Calculated properties

PET-OMat-S (machine-learned potential) gives trigonal ordered Mg0.5Zn0.5Te (space group P3m1, trigonal) a formation enthalpy of -0.66 eV atom⁻¹. optB88-vdW predicts that tetragonal LaRhSn3 (space group I4mm, tetragonal) has a formation enthalpy of -0.65 eV atom⁻¹. TPSS predicts that cubic LaLuAl2O6 (space group Fm-3m, cubic) (remark: doubtful: it includes the strain energy of another functional's geometry) has a formation enthalpy of -3.33 eV atom⁻¹. PBEsol predicts that rhombohedral ordered In1.5Ga0.5O3 (space group R-3, rhombohedral) (ordered R-3 structure with 12% unlike-atom pairs) has a formation enthalpy of -1.71 eV atom⁻¹. revPBE gives tetragonal BaPd2PAs (space group P4mm, tetragonal) (remark: doubtful: it includes the strain energy of another functional's geometry) a formation enthalpy of -0.73 eV atom⁻¹. r2SCAN gives hexagonal Y2NiCoO6 (space group P-6m2, hexagonal) (remark: not the ground state; doubtful: it includes the strain energy of another functional's geometry) a formation enthalpy of -2.37 eV atom⁻¹. PBE predicts that Sr2CaGa3Ge3H3 (space group R3) has a formation enthalpy of -0.45 eV atom⁻¹. PBE+D3 predicts that rhombohedral Au4C3 (space group R-3m, rhombohedral) has a formation enthalpy of 1.61 eV atom⁻¹. PBEsol predicts that trigonal TiNi2Al3 (space group P-3m1, trigonal) (remark: doubtful: it includes the strain energy of another functional's geometry) has a formation enthalpy of -0.30 eV atom⁻¹. PET-OMat-S (machine-learned potential) gives cubic NbNiSi (space group F-43m, cubic) a formation enthalpy of -0.38 eV atom⁻¹. LDA predicts that trigonal ZrSiCSn (space group P3m1, trigonal) has a formation enthalpy of 0.27 eV atom⁻¹. PBEsol gives trigonal PbSi2CGe2 (space group P3m1, trigonal) a formation enthalpy of 0.40 eV atom⁻¹. PBEsol predicts that wurtzite MgS (optimized starting from the Cmc2_1 phase) has a formation enthalpy of -1.42 eV atom⁻¹. When MgS (Fm-3m) is measured, the formation enthalpy is -346 kJ/mol (298.15 K). PET-MAD-S 1.6 (machine-learned potential) gives cubic HfSi2 (space group Fm-3m, cubic) a formation enthalpy of 0.27 eV atom⁻¹. r2SCAN predicts that rhombohedral Ru2Co2PdSi10 (space group R3m, rhombohedral) has a formation enthalpy of -0.31 eV atom⁻¹. PBEsol gives rhombohedral Ba2Hf7S16 (space group R-3, rhombohedral) a formation enthalpy of -1.69 eV atom⁻¹. PBEsol predicts that VHfTaC3 (space group P3m1) (remark: doubtful: it includes the strain energy of another functional's geometry) has a formation enthalpy of -0.71 eV atom⁻¹. PBEsol gives cubic CuCo5O8 (space group F-43m, cubic) (remark: doubtful) a formation enthalpy of -1.03 eV atom⁻¹. PBEsol gives rhombohedral Na3Fe3PdO8 (space group R-3m, rhombohedral) (remark: not the ground state; doubtful: the cells may be in different spin or electronic states, so their differences needn't come from the stated change) a formation enthalpy of -1.24 eV atom⁻¹. PET-OMat-S (machine-learned potential) gives monoclinic WRuN2 (space group Cc, monoclinic) a formation enthalpy of 0.08 eV atom⁻¹. rSCAN predicts that orthorhombic CeNi4Pb (space group Cmmm, orthorhombic) (remark: doubtful: it includes the strain energy of another functional's geometry) has a formation enthalpy of -0.18 eV atom⁻¹. LDA predicts that monoclinic HfSiO4 (space group C2, monoclinic) (remark: doubtful: it includes the strain energy of another functional's geometry) has a formation enthalpy of -3.17 eV atom⁻¹. As measured, HfSiO4 (hafnon (zircon structure), I41/amd) has a formation enthalpy of -2050.6 kJ/mol (298 K, drop solution calorimetry). PBEsol gives cubic NbN (space group Fm-3m, cubic) a formation enthalpy of -1.21 eV atom⁻¹. When NbN (ε, hexagonal, P63/mmc) is measured, the formation enthalpy is -234 kJ/mol. MACE-MPA-0 (machine-learned potential) gives cubic ordered SrTi0.5Hf0.5O3 (space group Fm-3m, cubic) a formation enthalpy of -3.40 eV atom⁻¹.